First-principles data

| Formula | Space group | System | Theory | net magnetic moment μ [μB/atom] |
|---|---|---|---|---|
| K2AuCoO4 | Pm, No. 6 | - | LC-ωPBE | 0.00 |
| Ni4Cu3 | R3, No. 146 | using the Pt4Cu3 cell parameters | vdW-DF-cx | 0.25 |